| Crystal | Symmetry | Method | Remark | Result |
|---|---|---|---|---|
| CeIr2P2 | I4/mmm | PET-OMat-S (machine-learned potential) | - | polycrystalline shear modulus in the Voigt-Reuss-Hill approximation 64.49 GPa; E_Hill 171.0 GPa; c11 251.3 GPa; c12 173.9 GPa; c13 106.4 GPa; c33 219.7 GPa |
| Al4AsInP4 | I-4 | PET-OMAD-S+D3(BJ) (machine-learned potential) | - | polycrystalline shear modulus in the Voigt-Reuss-Hill approximation 37.66 GPa; E_Hill 97.79 GPa; c11 122.6 GPa; c12 55.27 GPa; c13 64.69 GPa; c33 113.2 GPa |
| Ti3Ni4 | I4/mmm | PET-OMat-S (machine-learned potential) | - | polycrystalline shear modulus in the Voigt-Reuss-Hill approximation 55.43 GPa; E_Hill 148.3 GPa; c11 191.2 GPa; c12 148.5 GPa; c13 110.5 GPa; c33 250.0 GPa |
| CrHfN3Nb | C2/m | PET-OMat-S (machine-learned potential) | not the ground state | polycrystalline shear modulus in the Voigt-Reuss-Hill approximation 96.38 GPa; E_Hill 256.4 GPa; largest normal-mode wavenumber at the simulation cell's Brillouin-zone center 630.6 1/cm; relative energy vs. Imm2 ordering -7.205 meV/atom; Poisson's ratio (Voigt–Reuss–Hill average) 0.330; vL (polycrystal) 6.326 km/s |
| YScTl2Te4 | P2/m | PET-OMAD-S (machine-learned potential) | - | polycrystalline shear modulus in the Voigt-Reuss-Hill approximation 20.59 GPa; E_Hill 51.92 GPa; Poisson's ratio (Voigt–Reuss–Hill average) 0.261; vL (polycrystal) 3.028 km/s; speed of sound (shear waves, polycrystal) 1.722 km/s; Debye temperature from elastic constants 180.5 K |
| K2NaBi | P63/mmc | LDA | - | polycrystalline shear modulus in the Voigt-Reuss-Hill approximation 10.80 GPa; E_Hill 26.72 GPa; c11 34.63 GPa; c12 10.34 GPa; c13 7.45 GPa; c33 33.03 GPa |
| NaO2Sc | P63/mmc | PET-OMAD-S (machine-learned potential) | - | polycrystalline shear modulus in the Voigt-Reuss-Hill approximation 64.16 GPa; E_Hill 159.5 GPa; c11 265.8 GPa; c12 65.23 GPa; c13 26.08 GPa; c33 188.3 GPa |
| Fe2NiSn3 | Cmmm | PET-OMat-S (machine-learned potential) | - | polycrystalline shear modulus in the Voigt-Reuss-Hill approximation 46.67 GPa; E_Hill 120.8 GPa; Poisson's ratio (Voigt–Reuss–Hill average) 0.294; vL (polycrystal) 4.413 km/s; speed of sound (shear waves, polycrystal) 2.384 km/s; Debye temperature from elastic constants 303.7 K |